- CaZn2PCl3 (Pm), on the lattice of CaZn2PBr3: HSE computed E_gap 3.0 eV
- NaRhSe2 (P-3m1, #164): HLE17 computed E_gap 1.0 eV
- V4Mo (R-3m), at 12 GPa: r²SCAN+SOC computed E_gap 0.0 eV
- Al7N4Sb3 (R3m, #160): HSE computed E_gap 0.0 eV
- ordered Hf0.75Zr0.25 (Pmm2, #25): GGA-PBEsol computed E_gap 0.0 eV
- CaPb3F8 (Pm-3m, #221): HSE computed E_gap 5.8 eV
- Sc2PdAg (Fm-3m): HSEsol computed E_gap 0.0 eV
- Ga5N2As3 (R3m, #160), at 12 GPa: GGA-PBEsol computed E_gap 0.0 eV